Simulation summary

B on Si's site next to interstitial Mn in diamond cubic Si in Fd-3m (charge +1, C3v symmetry, atom: the defect's B, with 4 Si and 1 Mn as neighbours) was studied in r2SCAN meta-GGA, where its single-atom (Einstein) wavenumber (stiffest axis, with all other atoms held) equals 621 cm-1, its single-atom (Einstein) wavenumber (middle axis, with all other atoms held) equals 462 cm-1 and its single-atom (Einstein) wavenumber (softest axis, with all other atoms held) equals 459 cm-1.

The etch step (*O)3Si(OH) + HF(g) + MeOH(g) → (*O)3SiF + CH3OH(g) + H2O(g) (HF replacing OH, with MeOH as the proton's relay) on amorphous SiO2 with 4.1 OH per nm² (at a site where one Si atom starts bonded to O at 1.59, O at 1.61, O at 1.64, O at 1.65 Å, 1.45 nm² cell) was studied in ωB97M-V//r2SCAN+rVV10 with a CCSD(T) cluster correction (remark: not checked against measurements; a better way to the gas may need less; one patch of a glass that a learned potential made; one site of one small amorphous model; the surface is metastable, as it has a lower form), where its desorption energy of both gaseous products equals 0.79 eV.

oxygen vacancy (V_O) in amorphous gallium zinc oxide with Ga:Zn = 5:1 (Fermi energy at E_C, chemical potential set by ½O₂) was studied in r2SCAN meta-GGA (remark: a learned potential made the glass; not checked against measurements), where its standard deviation over samples of the lowest formation energy plus long-range migration barrier (charge +2) equals 0.23 eV.

The complex formed by a F dopant on an O site and the Ga vacancy in monoclinic Ga₂O₃ (most stable configuration of each charge state) was studied in DD-r2SCAN (remark: not checked against measurements), where its transition level above valence band (-1/-2) equals 2.96 eV, its pressure coefficient of the transition level's height above the valence band (-1/-2) equals 15 meV/GPa and its pressure coefficient of the transition level's depth below the conduction band (-1/-2) equals 30 meV/GPa.

A Ga atom (bonded to 6 O; 3.55 Å from the defect) at interstitial H (charge -1; as H on metal; nearest metals Zn at 1.8 Å, In at 1.8 Å, Ga at 2.5 Å, Ga at 3.1 Å and In at 3.2 Å) in a-In–Ga–Zn–O with cation ratio In:Ga:Zn = 2:2:1 was studied in LAK on r2SCAN geometries (remark: such values missed their lab check; a learned potential made the glass; usually not the lowest form at this charge), where its quadrupole coupling C_Q of ⁷¹Ga equals -23.0 MHz.

Within rev-vdW-DF2, N(CH₃)₂ ligand dissociation on Al/Ir-terminated IrAl(110) (Al(N(CH₃)₂)Cl* → AlCl* + N(CH₃)₂*) is found to have a Al-N distance in the transition state (breaking bond) of 2.60 Å, a magnitude of the transition state's imaginary frequency (rigid slab) of 177 cm-1, a net Bader charge on the adsorbate in the transition state of 0.54 e and a zero-point correction to the forward barrier of -0.04 eV.

the reaction Al(N(CH3)2)(CH3)* → Al(N(CH3)2)* + CH3* on Mo(321) was studied in RPBE//rev-vdW-DF2, where its activation barrier from the adsorbed reactant equals 0.26 eV.

Within r2SCAN meta-GGA, an In atom (bonded to 6 O; 3.49 Å from the defect) at an O vacancy holding one H (charge +1; as H on metal; the missing O was bonded to 1 In, 1 Ga and 2 Zn; nearest metals Ga at 1.9 Å, In at 2.3 Å, Zn at 2.6 Å, Zn at 3.1 Å and In at 3.6 Å) in amorphous form of InGaZnO₄ (remark: such values missed their lab check, which had only other elements; a learned potential made the glass; includes a lasting rearrangement of the glass) is found to have a quadrupole coupling C_Q of ¹¹⁵In of -176 MHz and a field-gradient asymmetry η of 0.33.

Within LDA on r2SCAN+rVV10 geometries, a free-standing TiO₂(100) thin film (rutile, P42/mnm, 6 cation layers) (1 adsorbed H₂O per face in a 2×2 cell (54 Å²)) (remark: the same calculation in r2SCAN+rVV10 missed its lab check) is found to have a surface energy (mean of both faces, relative to the crystal and free H2O at 0 K) of 0.61 J/m² and an energy change from the bare film (per H2O taken up, negative if favorable) of -1.565 eV.

Within optB88-vdW//rev-vdW-DF2, the reaction CH3NH2* → CH3NH* + H* on Si/Ti-terminated C54-TiSi2(131) (axes a < b < c) (remark: the same calculation in rev-vdW-DF2 missed its lab check) is found to have an activation barrier from the adsorbed reactant of 1.00 eV and an energy of the transition state relative to the gas-phase reactant of -0.66 eV.

A Mg interstitial defect in cubic Y₂O₃ was studied in HSE06 hybrid DFT, where its distance from the Mg atom to its nearest neighbour, O (charge +2) equals 1.91 Å, its distance from the Mg atom to its nearest neighbour, O (charge +1) equals 1.89 Å and its distance from the Mg atom to its nearest neighbour, O (charge 0) equals 1.88 Å.

Within r2SCAN meta-GGA, an O atom (bonded to 1 Ga and 3 Zn at 1.81 to 2.06 Å) in gallium zinc oxide (amorphous, 1 Ga per 5 Zn) (pristine structure from quench run 1) (remark: such values missed their lab check; a learned potential made the glass) is found to have a quadrupole coupling C_Q of ¹⁷O of 3.88 MHz and a field-gradient asymmetry η of 0.70.

Within PBE0-D3(BJ)//ωB97X-D3(BJ), the gas-phase dissociative electron attachment e⁻ + SiH3CH2SiH2Me → SiH3CH2SiHCH3 + H⁻ (parent molecule: 1,3-disilabutane) (remark: not checked against measurements) is found to have a thermochemical threshold energy at 0 K of 3.14 eV.

gaseous BMe(NMe2)2⁺ (doublet, cation of: bis(dimethylamino)(methyl)borane) was studied in ωB97X-D3(BJ), where its Hirshfeld charge on the B atom equals 0.21 e, its Hirshfeld charge on the methyl ligand equals 0.02 e, its least positive Hirshfeld charge on one dimethylamido ligand equals 0.18 e, its most positive Hirshfeld charge on one dimethylamido ligand equals 0.59 e, its Hirshfeld spin population on the B atom equals 0.02 and its Hirshfeld spin population on the methyl ligand equals 0.04.

Within PBEsol at r2SCAN's lattice, interstitial B in 4H-SiC in P63mc (4H polytype, charge +1, C3v symmetry) is found to have a mean distance from B to 3 C neighbours (for the defect's B) of 1.727 Å.

Within r2SCAN on HSE06 geometries, La on Zr's site in monoclinic ZrO2 in P21/c (charge +2, spin 3/2, about C1 symmetry, nucleus: O with 2 Zr at 2.06 to 2.24 Å, 1 O at 2.31 Å and 1 La at 2.37 Å, 6.0 Å from the atom with the most spin, mean of 2 alike) (remark: a lower, rearranged state exists; in a test radical the isotropic part was over 25% off the all-electron value) is found to have an isotropic ¹⁷O hyperfine coupling a of -26.6 MHz and an axial ¹⁷O hyperfine coupling b (A∥ = a + 2b) of -25.2 MHz.